First-principles data

formula	space group	theory	remark	result
MgNi2P	No. 62	r2SCAN	-	density 5.71 g/cc; energy above the convex hull of competing phases -14 meV atom⁻¹; cohesive energy (E_coh) 4.18 eV atom⁻¹; DOS(EF) 0.35 per eV per atom
TaReB2	Amm2	r2SCAN	-	mean atomic volume 10.5 A^3/atom
BaBe(PO4)F	No. 9	r2SCAN	-	high-frequency dielectric constant ε∞ (r2SCAN) 2.71
NaB2AsO6	No. 96	r2SCAN	-	total magnetic moment per atom 0.00 Bohr magnetons per atom
ordered InSb0.25As0.75	No. 215	r2SCAN	-	density 5.55 g/cc; energy above the convex hull of competing phases 20 meV atom⁻¹; cohesive energy (E_coh) 2.93 eV atom⁻¹
sodium orthothiosilicate (Na4SiS4)	No. 215	r2SCAN+rVV10	-	density 2.03 g/cc; energy above the convex hull of competing phases 295 meV atom⁻¹; cohesive energy (E_coh) 3.38 eV atom⁻¹
Li7CuF9	C2	r2SCAN	the magnetic order is undecided	max. atomic moment 0.78 Bohr magnetons; Js 0.08 T; energy advantage of parallel spin alignment over the best alternative arrangement 0.0 meV per magnetic atom
Li5Sn	No. 71	PBEsol	-	computed band-gap energy 0.00 eV
Mn5O8	No. 12	r2SCAN+U	-	formation energy per atom -1.98 eV atom⁻¹
Rb2CoPdF6	No. 225	r2SCAN+U	-	formation energy per atom -2.41 eV atom⁻¹
BaLaAgS3	No. 63	HSE06	-	computed smallest valence-to-conduction band separation at the same k-point 2.95 eV
KTlLaNbO5	No. 129	r2SCAN	-	density 5.91 g/cc; cohesive energy (E_coh) 5.72 eV atom⁻¹